Calculated properties

LiSn3BiTe5 in R3m was studied in N12, where its conduction-band effective mass equals 0.22 m₀. Within r2SCAN+SOC, a potassium-on-barium substitution in Ba2CuN2 in I4/mmm (1 in 10) is found to have a substitution energy E_sub of 2.2 eV. Within DFT-LDA, the (11-20) facet of CsTlZn2Sb2 in P-3m1 (4.5 Å film) is found to have a VBM depth below vacuum of 3.9 eV. Within DFT (PBEsol), BaSr3Ca2Tc2O12 in P-4 is found to have a cell volume per atom of 14 Å^3/atom. Sc6Se2S3 in C2/m was studied in DFT (PBEsol), where its Debye temperature derived from elastic moduli equals 402.4 K. The (100) facet of TiNbGe in P4/nmm (10.8 Å film) was studied in HISS (remark: doubtful: it includes the strain energy of another functional's geometry), where its surface energy per unit area equals 2.4 J/m2. WMo15 in Cmmm was studied in r2SCAN meta-GGA, where its density of states within about 0.4 eV of the Fermi energy equals 0.596 states/eV per atom. The (11-20) facet of ScZrPSe in R3m (7.3 Å film) was studied in HISS, where its work function equals 3.4 eV. An antimony-on-phosphorus substitution (site 4 of 4) in In2GaP3 in Pmm2 (1 in 12) was studied in DFT-LDA (remark: doubtful: it includes the strain energy of another functional's geometry), where its substitution energy E_sub equals 0.8 eV. Within DFT (PBEsol), Ni substituting for Co in TlCoB2O6 in R-3 (1 in 4) is found to have a computed occupied-unoccupied gap of 0.000 eV. An indium-on-cobalt substitution in fluorite-type CoSi2 (1 in 16) was studied in r2SCAN+rVV10, where its substitution energy E_sub equals 3.8 eV. The (11-20) facet of Mg2Cd3SSe4 in R3m (4.2 Å film) was studied in TASK, where its VBM depth below vacuum equals 6.3 eV.